Task: estimate the HSE06-D3(BJ)//r2SCAN+rVV10 with a CCSD(T) cluster correction result for the etch step (*O)3SiF + HF(g) + iPrOH(g) → (*O)2SiF2 + *OH + CH3(CH(CH3)(OH))(g) (HF breaking the Si-O back bond, with iPrOH as the proton's relay) on amorphous SiO2 surface bearing 4.1 OH per square nanometer (at the Si atom initially bonded to one F (1.58 Å) and three O (1.60, 1.61, 1.63 Å), 1.61 Å bond cleaved, 1.45 nm² surface cell) (remark: not checked against measurements; one patch of a glass that a learned potential made; one site of one small amorphous model; the reference surface relaxed to a lower form; the surface is metastable, as it has a lower form).
Answer: co-adsorption energy of both molecules before reaction (negative if bound) -1.17 eV, reaction energy (from the separated reactants to the separated products) -1.33 eV, reaction energy (from the separated reactants to the adsorbed products, before desorption) -1.97 eV and desorption energy of the gaseous product 0.64 eV

Task: estimate the RPBE//r2SCAN+rVV10 result for the etch step (*Si)2(*SiH)SiF + HF(g) + H2O(g) → (*Si)2SiF2 + *SiH2 + H2O(g) (HF breaking the Si-Si dimer bond, with H2O as the proton's relay; doped with P; P in place of a subsurface Si, two bonds from the site) on (2×1) Si(100) with one hydrogen atom chemisorbed on each atom of the surface dimers (supercell cross-section 1.18 nm²) (remark: not checked against measurements; a state is metallic, and so sensitive to the k-mesh).
Answer: co-adsorption energy of both molecules before reaction (negative if bound) -0.30 eV

Q: What does r2SCAN+rVV10 give for the etch step (*N)2(*NH)SiBr + HF(g) + H2O(g) → (*N)2SiBrF···*NH2 + H2O(g) (HF adding across the Si-N back bond (to *NH), with H2O as the proton's relay) on (0001)-oriented β-Si3N4 covered by NH2 and NH species at respective areal densities of 6.0 and 6.0 per nm² (supercell cross-section 1.50 nm²) (remark: not checked against measurements)?
A: The co-adsorption energy of both molecules before reaction (negative if bound) is -1.26 eV.